We ran ωB97M-V//ωB97X-D3(BJ) on the gas-phase ion-pair formation e⁻ + ZnCl(OiPr) → Zn(OiPr)⁺ + Cl⁻ + e⁻ (remark: not checked against measurements) and found that its thermochemical threshold energy at 0 K is 8.98 eV. When the reaction RuCp2 → C10H9Ru* + H* (dissociative adsorption) on Ru(0001) surface, no adsorbates or surface termination groups (1.01 nm² cell) is calculated with rev-vdW-DF2//r²SCAN+rVV10 (remark: r2SCAN+rVV10 missed its lab check on barriers), the activation barrier (from the adsorbed state) is 0.20 eV, the transition-state energy (relative to the separated reactants) is -0.79 eV, the reverse barrier is 0.82 eV and the overall barrier (largest rise from any state to a later one) is 0.20 eV. When the reaction O-H* + SiHCl3 → O-SiHCl2* + HCl on dehydrated amorphous SiO<sub>2</sub> with 1.4 free OH groups per nm² and strained, exposed Si atoms (1.45 nm² cell) is calculated with optB88-vdW//r²SCAN+rVV10 (remark: not checked against measurements; one patch of a glass that a learned potential made; the slab has a lower form), the reaction energy (from the separated reactants to the adsorbed products) is -0.93 eV, the reaction energy (from the separated reactants to the separated products) is -0.64 eV and the desorption energy of the gaseous product is 0.29 eV. We ran TASK on an O vacancy whose neighbors include 2 N in place of 2 O, near the interface of a-HfO<sub>2</sub> on a-In<sub>3</sub>GaZn<sub>2</sub>O<sub>8</sub> (0.1 Å into the amorphous HfO2 from interface 1) (remark: one site in one model; shallow levels aren't counted; the defect moves or rebonds away from this site; includes a wider rearrangement of the stack) and found that its stable charge with the Fermi level at the VBM of amorphous In3GaZn2O8 is 4 e and its stable charge with the Fermi level at the CBM of amorphous In3GaZn2O8 is 0.00 e. When the tetragonal (P42/nmc) phase of ZrO<sub>2</sub> doped with B on 6.25% of cation sites, with 1.56% of the O sites vacant for charge compensation (stress-free, one quasi-random Zr30B2O63 cell) is calculated with PBEsol (remark: not checked against measurements; the tetragonal cell is distorted, and is tetragonal only on average), the mean optical permittivity is 5.36. We ran LDA on ZrO<sub>2</sub>:(Y,Nb) in the polar Pca2₁ phase, on 12.5% and 12.5% of cation sites respectively (stress-free, one quasi-random Zr24Y4Nb4O64 cell, single domain, axis 1 the long one and 3 along the polarization as counted from fluorite) (remark: not checked against measurements) and found that its piezoelectric constant d33 is -4.2 pm/V, its piezoelectric constant d31 is -1.5 pm/V, its piezoelectric constant d32 is -2.7 pm/V, its piezoelectric constant d15 is -2.4 pm/V, its piezoelectric constant d24 is 10.6 pm/V and its piezoelectric constant d33,f of a clamped film (along c) is -5.75 pm/V. We ran ωB97M-V//ωB97X-D3(BJ) on gaseous BH2(SMe2) (name: (dimethyl sulfide)dihydridoboron) (remark: not checked against measurements) and found that its adiabatic ionization energy is 5.80 eV. When the reaction Cl* + SiH4 → H* + SiH3Cl on 2×1-reconstructed Si(100) with both atoms of each dimer terminated by one Cl apiece (1.18 nm² cell, gas at 10 Pa) is calculated with transition-state theory on HSE06-D3(BJ)//r²SCAN+rVV10 (remark: r2SCAN+rVV10 missed its lab check on sticking probabilities), the Arrhenius activation energy of the reaction from the adsorbed state (250 °C) is 1.50 eV, the log10 of the rate constant of the reaction from the adsorbed state in s⁻¹ (250 °C) is -4.0, the log10 of the reverse rate constant in s⁻¹ (250 °C) is -0.3 and the log10 of the reaction probability per collision (250 °C) is -16.6. When outward hopping of H atoms at the stepped (321) facet of Mo (the most weakly bound atom of an adsorbed layer of 14.4 H atoms/nm² (8 per cell), with the others left on the surface, from its most stable site up to 2.15 Å deep to that on the surface) is calculated with RPBE on rescaled rev-vdW-DF2 geometries (remark: not checked against measurements), the overall barrier (without zero-point energy) is 0.00 eV. When the gas-phase dissociative ionization e⁻ + TaO(OMe)3 → TaO(OMe)2⁺ + OCH3 + 2 e⁻ is calculated with B2GP-PLYP-D3(BJ)//ωB97X-D3(BJ) (remark: not checked against measurements), the thermochemical threshold energy at 0 K is 12.18 eV. We ran BEEF-vdW on rev-vdW-DF2 geometries on an ordered monolayer of the phosphonic acid C10H6F17O3P (R-PO(OH)2 → RPO3H* + ½ H2, R = 1H,1H,2H,2H-perfluorodecyl) on bare Au(111) (remark: this kind of calculation missed its lab check; without the herringbone reconstruction) and found that its packing density with the lowest energy per molecule (out of 2.29, 2.75 and 3.43) is 2.75 molecules/nm². When titanium incorporated on the silicon sublattice paired with a carbon monovacancy in 4H-silicon carbide (4H polytype, charge +1, spin 1/2, on the hexagonal site of C and the quasi-cubic site of Si, about Cs symmetry, nucleus: Ti with 3 C at 2.00 to 2.13 Å, part of the defect and with the most spin) is calculated with HSE06 (remark: transition-metal guests' couplings missed their lab check; much of the isotropic part may be the PAW potential's error; the orbital term is left out, and may be large), the principal ⁴⁷Ti hyperfine value (smallest in size) is 2.75 MHz, the principal ⁴⁷Ti hyperfine value (middle in size) is -3.80 MHz, the principal ⁴⁷Ti hyperfine value (largest in size) is 20.4 MHz and the core-polarization part of the isotropic ⁴⁷Ti hyperfine coupling is 21.3 MHz. When an ordered alloy formed by replacing 1 out of every 6 Ga atoms with Sc in GaN (gallium(III) nitride) (space group P6<sub>3</sub>mc, hexagonal) (wurtzite structure, neutral Ga5ScN6 cell of symmetry P31m, in tension along [0001], other stresses relaxed) is calculated with r²SCAN, the shortest Ga-N distance (among the unstrained crystal's neighbours, at the highest stress) is 1.95 Å, the longest Ga-N distance (among the unstrained crystal's neighbours, at the highest stress) is 2.30 Å, the shortest Sc-N distance (among the unstrained crystal's neighbours, at the highest stress) is 2.09 Å and the longest Sc-N distance (among the unstrained crystal's neighbours, at the highest stress) is 2.27 Å. We ran transition-state theory on ωB97M-V//r²SCAN+rVV10 on Mo(CO)6 adsorbed on a full inhibitor layer of trichloro(propyl)silane (bound by Si(nPr)Cl3 + H* → SiC3H7Cl2* + HCl; 2.6 per nm²), less one molecule per cell, on NH<sub>2</sub>/NH-terminated amorphous Si<sub>3</sub>N<sub>4</sub> (4.3 NH<sub>2</sub>/nm², 4.3 NH/nm²) (1.16 nm² cell, gas at 10 Pa) (remark: not checked against measurements; one patch of a glass that a learned potential made; the slab has a lower form; with estimated vibrations) and found that its log10 of the equilibrium fractional coverage by the intact molecule, ignoring reactions (250 °C) is -7.8. When an O atom (bonded to 1 In, 1 Ga and 2 Zn at 1.84 to 2.19 Å) (the higher in coupling of 2 such) in amorphous In-Ga-Zn oxide (In:Ga:Zn = 2:1:3) (defect-free, quenched sample 2) is calculated with r²SCAN with semicore states (remark: such values missed their lab check; a learned potential made the glass), the quadrupole coupling C_Q of ¹⁷O is 2.11 MHz. When one H2O molecule in glassy Si<sub>2</sub>N<sub>2</sub>O (at one cell's bottleneck, in a ring of 7 Si, 6 N and 1 O atoms, centred 0.96 Å from the nearest atom of the undisturbed glass, closest contact H to O 1.38 Å) is calculated with PBE0-D3(BJ) on r²SCAN+rVV10 geometries (remark: not checked against measurements; a learned potential made the glass; for the intact gas, which may also react with the glass), the barrier to permeation (highest point of the easiest path through the glass, relative to the free gas) is 2.67 eV and the barrier to diffusion (highest point of the easiest path through the glass, relative to the lowest site) is 3.06 eV.